intermetallic IrZn₄ in I4/m; r²SCAN; mean Bader basin volume (Ir) 20.1 Å³; mean Bader basin volume (Zn) 12.2 Å³
Li₃BP₂O₈ in P1̄; HSE06; calculated least direct gap 8.28 eV; calculated band gap with spin-orbit coupling 8.28 eV
BaTaH₇ (barium tantalum hydride) in P2₁; r²SCAN; volume 10.7 Å³ per atom
Ba5SnBi2 in Pnma; HSE06; calculated least direct gap 0.79 eV; calculated band gap with spin-orbit coupling 0.49 eV; calculated least direct gap with spin-orbit coupling 0.49 eV
HfZrInC (hafnium zirconium indium carbide) in P6̄m2; r²SCAN; formation energy -0.83 eV per atom
CaNi3P2 in C2/m; r²SCAN; mean Bader charge (Ca) 1.37 e; mean Bader charge (Ni) 0.04 e; mean Bader charge (P) -0.74 e
RbK₂PuF₆ (rubidium potassium plutonium fluoride) in P2₁/c; r2SCAN+U; quadrupole coupling size (K) 2.71 MHz; highest NQR line (K) 1.50 MHz
NaEuIrH₆ (sodium europium iridium hydride) in F4̄3m; r2SCAN + spin-orbit coupling; spin magnetisation 0.82 T
Ba₂CuGe₃ (barium copper germanide) in Fmmm; r²SCAN; interband ε2 (3 eV) 12; interband ε2 (5 eV) 7.1
Ba₂PdAuSb₂ (barium palladium gold antimonide) in P6̄m2; r2SCAN+rVV10; bulk modulus 56 GPa
RbAgH₂Cl₄ in I222; r2SCAN+rVV10; electron density of states mass 0.47 m_e; effective density of conduction states at 300 K 8.2e+18 per cm³; distance to the next conduction band 2.58 eV; hole mass 5.7 m_e; hole density of states mass 5.3 m_e; effective density of valence states at 300 K 3e+20 per cm³
Gd₂SeCl₄ in C2/c; r²SCAN; distance to the next conduction band of its spin 0.00 eV; hole mass 1.5 m_e; hole density of states mass 5.8 m_e; effective density of valence states at 300 K 3.5e+20 per cm³; distance to the next valence band of its spin 0.14 eV